Computed values

1. rhombohedral Hg3Cd4S6Se (R3m, No. 160), neutral selenium-on-sulfur antisite (Se_S) (site 1 of 6), vs. pure elements, 42 atoms/cell: HSE06 (remark: doubtful: it includes the strain energy of another functional's geometry) formation energy 0.06 eV
2. MnFe2CoNi8 (P4/mmm), neutral Ni vacancy (site 1 of 3), 48-atom cell, from the pure elements: PBEsol formation energy 2.11 eV
3. orthorhombic Al4CuAg2 (Imm2, No. 44), neutral aluminum vacancy defect (Vac_Al) (next to 2 Ag and 10 Al), vs. pure elements, 35 atoms/cell: r2SCAN+D4 (remark: doubtful: it includes the strain energy of another functional's geometry) formation energy 0.62 eV
4. Sb3Se4, neutral antimony vacancy defect (Vac_Sb) (site 1 of 2) in a sheet, 28-atom cell, Sb-rich growth conditions: HSE06 (remark: doubtful: it includes the strain energy of another functional's geometry) formation energy -1.29 eV